Calculated properties

NaAgPb₂I₆ (space group R3) | r2SCAN+rVV10 | mean Bader charge (Na) 0.86 e | mean Bader charge (Ag) 0.42 e | mean Bader charge (Pb) 1.02 e | mean Bader charge (I) -0.55 e